Calculated properties

At the DFT-PBEsol level, GaIn2BSb4 (Pmm2) shows a S-wave velocity of the polycrystalline material of 2.141 km/s and a Debye temperature from elastic constants of 233.0 K.

According to DFT-r2SCAN, Sn3Ge3Se2S2Te2 (Cm) has a S-wave velocity of the polycrystalline material of 1.827 km/s and a Debye temperature from elastic constants of 201.7 K.

According to DFT-r2SCAN, GaBNP (Pmc21) has a S-wave velocity of the polycrystalline material of 5.043 km/s and a Debye temperature from elastic constants of 729.9 K.

At the DFT-PBEsol level, CsCu2VS4 (Ama2) shows a S-wave velocity of the polycrystalline material of 1.743 km/s and a Debye temperature from elastic constants of 203.2 K.

According to DFT-PBEsol, BAl4As4Sb (Imm2) has a S-wave velocity of the polycrystalline material of 3.127 km/s and a Debye temperature from elastic constants of 369.3 K.

According to DFT-HSE06, CdZnMg4Se6 (C2/m) has a S-wave velocity of the polycrystalline material of 2.713 km/s and a Debye temperature from elastic constants of 327.7 K.

According to DFT-PBEsol, SnRbH (P21/m) has a S-wave velocity of the polycrystalline material of 1.441 km/s and a Debye temperature from elastic constants of 154.9 K.

According to DFT-PBEsol, Al2In2P3Sb (R3m) has a S-wave velocity of the polycrystalline material of 2.833 km/s and a Debye temperature from elastic constants of 321.9 K.

According to DFT-PBEsol, NbAg2LiSe3S (Cm) has a S-wave velocity of the polycrystalline material of 1.449 km/s and a Debye temperature from elastic constants of 158.9 K.

According to DFT-PBEsol, Al3GaPSb3 (Pm) has a S-wave velocity of the polycrystalline material of 2.765 km/s and a Debye temperature from elastic constants of 306.6 K.

At the DFT-PBEsol level, VNi2AgS4 (P-42m) shows a S-wave velocity of the polycrystalline material of 1.917 km/s and a Debye temperature from elastic constants of 237.7 K.

According to PET-MAD-S 1.6 (machine-learned potential), GaTl3Sr2P4 (Cm) has a S-wave velocity of the polycrystalline material of 2.297 km/s and a Debye temperature from elastic constants of 254.3 K.